Calculated properties

Q: What does DFT-PBE give for a (010) film of FeTe2 (about 9 Å thick)?
A: The work function is 4.69 eV.

Q: What does PBE+D3 give for a neutral missing Ga atom (next to 1 Ga, 2 S and 1 Se) in a sheet of Ga$_{2}$SeS (36-atom cell) (remark: doubtful)?
A: The CBM depth below vacuum is 5.63 eV.

Task: estimate the DFT-PBE result for the (11-20) surface of CdHgSSe in R3m (4.2 Å film).
Answer: CBM depth below vacuum 3.82 eV

Task: estimate the DFT-PBEsol result for a neutral N vacancy (site 2 of 8) in In3Al5N8 in P3m1 (48-atom cell).
Answer: net μ$_{spin}$ per cell 1 μ_B and largest on-site spin moment 0.150 μ_B

Q: What does DFT-r2SCAN give for a neutral missing Ga atom (site 1 of 6) in monoclinic Ga$_{3}$As$_{2}$Sb in #8 (36-atom cell)?
A: The mean outward displacement of first-shell atoms from the defect site is -0.153 angstrom and the largest atomic shift in the host crystal is 0.202 angstrom.

Task: estimate the optB88-vdW result for a (100)-oriented surface of orthorhombic TiMoN in #74 (4.1 Å film) (remark: doubtful: it includes the strain energy of another functional's geometry).
Answer: surface formation energy 2.17 J m-2

Task: estimate the r2SCANh result for 4H-BaSrMn$_{2}$O$_{6}$ (remark: not the ground state).
Answer: largest on-site spin moment 2.924 μ_B

Task: estimate the PBEsol+D3(BJ) result for S_{Br} in Mg4AsBr3Cl2 in P31m (1 in every 9 substituted).
Answer: net μ$_{spin}$ per cell 1 μ_B and largest on-site spin moment 0.232 μ_B